With r²SCAN with semicore states, we obtain for an O atom (bonded to 3 Ga at 1.87 to 1.89 Å) in gallium zinc oxide (amorphous, 5 Ga per 1 Zn) (pristine, quenched model 7) (remark: such values missed their lab check; a learned potential made the glass) a quadrupole coupling C_Q of ¹⁷O of 5.87 MHz. With LAK with a full core hole on r²SCAN geometries, we obtain for an O atom (neighbours Ga at 1.80 Å (which has 4 O), Zn at 1.95 Å (4 O), In at 2.13 Å (5 O)) in low-density non-crystalline InGaZnO4 (mass density 4.75 g/cm³) (pristine structure from quench run 7, 1 eV line broadening, absolute energy scale set by the measured peak of ZnO) (remark: such values missed their lab check; a learned potential made the glass) an onset of the O K-edge absorption (where the cross-section reaches 0.25 Mb) of 531.80 eV, a centroid of the O K-edge absorption (over 528 to 548 eV) of 538.44 eV, a peak energy of the O K-edge absorption (1st of 2 peaks) of 534.0 eV and a peak energy of the O K-edge absorption (2nd of 2 peaks) of 541.9 eV. With LC-ωPBE-D3(BJ)/SMD//B3LYP-D4 with no outer waters, we obtain for the aqueous equilibrium [TaO(C3H2O4)(OH)2(H2O)]⁻ + C3H4O4 ⇌ [Ta(C3H2O4)(C3H3O4)(OH)3]⁻ + H2O (ligand, in any protonation state: malonate) (remark: not checked against measurements, and ωB97M-V/SMD's mean absolute error on binding constants is 9.3 log units) a log10 of the equilibrium constant at 25 °C of 4.7. With DFT-r2SCAN, we obtain for an O atom (bonded to 4 In; 3.94 Å from the defect) at an O vacancy holding two H (charge 0; as two H on metals; the missing O was bonded to 4 In; nearest metals In at 2.1 Å, In at 2.2 Å, In at 2.3 Å, In at 2.4 Å and Ga at 3.2 Å) in amorphous In-Ga-Zn oxide (In:Ga:Zn = 4:1:1) (remark: such values missed their lab check; a learned potential made the glass) a quadrupole coupling C_Q of ¹⁷O of 1.68 MHz and a field-gradient asymmetry η of 0.89. With PBE0-D3(BJ) on r²SCAN+rVV10 geometries, we obtain for the reaction Ti-O + H2S → Ti-SH + H-O of one molecule with one Ti-O bond in TiO2 glass (one bond chosen as representative, 1.94 Å long, coordination 6 O at the attacked Ti and 3 Ti at the leaving O, angles to the bond at that O 113° and 134°) (remark: a learned potential made the glass) a calculated gap of the cell at Γ (before the molecule comes) of 4.97 eV. Calculations on a Ga atom (bonded to 4 O; 3.70 Å from the defect) at interstitial H (charge -1; as H on metal; nearest metals In at 1.9 Å, In at 2.3 Å, Ga at 3.0 Å, Ga at 3.1 Å and In at 3.2 Å) in indium gallium oxide (amorphous, 2 In per 1 Ga) with DFT-r2SCAN (remark: not checked against measurements; a learned potential made the glass; usually not the lowest form at this charge; without the cell's charged background, about 0.2 eV higher per unit of positive charge; with the core hole its sign may differ) yield an initial-state Ga 1s binding-energy shift (relative to its element's mean in the defect-free film) of 0.09 eV and an initial-state Ga 1s binding-energy shift (relative to the same atom without the defect) of -0.04 eV. Calculations on interstitial O in bixbyite In2O3 (space group Ia-3) (charge -2, C3 symmetry, local vibrational mode: the 2nd highest of 3, mostly of atoms other than the defect's O) with DFT-r2SCAN (remark: its lab check passed, but had no case like this) yield a harmonic wavenumber of 674 cm-1, a harmonic wavenumber (80-site cell, one k-point) of 694 cm-1 and a harmonic wavenumber (¹⁸O in place of ¹⁶O at the defect's O) of 673 cm-1. Calculations on a Zn atom (bonded to 4 O; 2.99 Å from the defect) at an O vacancy with one H 2.9 Å away (charge -1; as H on metal; the missing O was bonded to 1 Ga and 3 Zn; the metals nearest to the vacant site are Zn at 1.7 Å, Ga at 1.7 Å, Zn at 1.7 Å, Zn at 2.6 Å and Zn at 2.9 Å) in amorphous InGaZnO_x (In/Ga/Zn molar ratio 1/3/6) with LAK on r²SCAN geometries (remark: such values missed their lab check; a learned potential made the glass; metals trap two of the electrons, and in HSE06 such forms are almost never as stable as charge +1) yield a quadrupole coupling C_Q of ⁶⁷Zn of -19.2 MHz. With binary-encounter-Bethe (BEB) theory on G0W0 levels//ωB97X-D3(BJ), we obtain for gaseous B2H6 (name: diborane) (remark: not checked against measurements) an electron energy at the peak of the ionization cross section of 68 eV. Calculations on the decomposition of *HCOOH to *HCO and *OH on C2H5-modified Ru(0001) (C2H5 coverage 4.9 nm⁻²) (surface cell area 1.02 nm²) with rev-vdW-DF2 (remark: the layer has a lower arrangement that the search missed; the search may have missed a lower arrangement of the layer) yield a C-O distance in the transition state (breaking bond) of 1.92 Å, a magnitude of the transition state's imaginary frequency (rigid slab) of 259 cm-1, a net Bader charge on the adsorbate in the transition state of -0.81 e and a zero-point correction to the forward barrier of -0.03 eV. With B3LYP-D4/C-PCM, we obtain for intermediate IM2 in the Si-N bond-breaking reaction of OH⁻(aq) with the SiCN model cluster SiF3-N(CH3)SiH3 (3 further explicit waters, etchant at 1 mol/L, associative path; at this point: adduct) a Si-N distance (bond to the leaving group) of 2.015 Å, a Si-O distance (new bond) of 1.609 Å and an angle between the new bond and the bond to the leaving group of 94 degrees. With r²SCAN-D4/SMD//B3LYP-D4, we obtain for the aqueous cleavage of the Si-O bond of SiF3-OSi(OH)F2 (a cluster model of SiO2) by water (helped by H3PO4) (3 further explicit waters, etchant at 1 mol/L, associative path) (remark: this method missed its lab check; a lower path may exist) a Gibbs energy barrier at 25 °C (largest rise from the reactants or any minimum reached first, even off the path) of 49.4 kJ/mol and a log10 of the Eyring rate per bond in s⁻¹ (25 °C, 1 mol/L of etchant) of 4.1. With rev-vdW-DF2, we obtain for the reaction Rh(acac)(cod)* → Rh(CH3C(O)CHC(CH2)O)(cod)* + H* on Rh(111) precovered with 15.9 Zn per nm² (1.57 nm² cell, acac: acetylacetonate, cod: 1,5-cyclooctadiene) (remark: this method missed its lab check on clean surfaces' barriers) an activation barrier from the adsorbed reactant of 1.37 eV and an energy of the transition state relative to the gas-phase reactant of 0.54 eV. Calculations on an Au monomer on W(211) with RPBE (remark: the same calculation in r2SCAN+rVV10 missed its lab check on barriers) yield a hopping diffusion barrier in the easiest direction of 0.253 eV and a hopping diffusion barrier in the second easiest direction of 0.253 eV. With r²SCAN+rVV10, we obtain for the band of the antisymmetric C-H stretch of CH2 bonded to Al and C (mixed with the antisymmetric C-H stretch of CH3 bonded to C; one mode per cell) at the reacting site after the step O-H* + AlEt3 → O-AlEt2* + C2H6 on hydroxylated monoclinic HfO2(-111), with 2.3 terminal OH and 2.3 bridging OH per nm² (1.3 nm² cell) (remark: not checked against measurements; the product may have lower forms) an infrared intensity (per cell, field normal to the surface) of 0.3 km/mol. With PBEsol + non-self-consistent spin-orbit coupling, we obtain for a free-standing 1.13 nm thick (111) film of platinum (Pt) (space group Fm-3m) (5 layers of atoms, upper face decorated with ordered nitrogen adatoms at an areal density of 7.5 nm⁻²) a density of states at the Fermi level (per atom of the conductor) of 1.53 states/(eV atom).